Simulation summary

Q: What does PW91 give for neutral F at an interstitial site (F_i) in cotunnite-type CaH2 (space group No. 62) (24-atom supercell) (remark: doubtful)?
A: The total magnetization of the cell is 1 μB and the max. atomic spin moment ms is 0.080 μB.

Q: What does rev-vdW-DF2 give for Sb substituting for Ge in CdGe2I6 (space group P-3m1) (1 in 8) (remark: doubtful: the moment doesn't fit the electron count, so bands are partly filled on this k-mesh)?
A: The total magnetization of the cell is 0.697 μB and the max. atomic spin moment ms is 0.183 μB.

Q: What does r2SCAN+D4 give for a neutral Al vacancy in cubic Cs3AlF6 (space group Fm-3m) (40-atom cell)?
A: The total magnetization of the cell is 3 μB and the max. atomic spin moment ms is 0.406 μB.

Q: What does PBEsol+U give for a neutral Ti-on-Pb antisite defect (Ti_Pb) (site 2 of 5) in monoclinic Pb5HfTi4O15 (space group No. 8) (25-atom supercell)?
A: The total magnetization of the cell is 2 μB and the max. atomic spin moment ms is 1.310 μB.